DFT results

When MoBiSrLiO₆ (20-1) (P2₁/m, #11) is calculated with DFT (r2SCAN), the surface formation energy is 0.33 J m-2.
When Ga₆La₄O₁₅ (110) (Ima2, #46) is calculated with DFT (r2SCAN) (remark: perhaps lowered by a distortion), the surface formation energy is 1.35 J m-2.